When CaTiAsCl [Pmm2] is calculated with GGA-PBE (remark: doubtful: the run may have ended in a false, metastable or unconverged electronic or spin state), the magnetic moment is 0.00 μB per atom.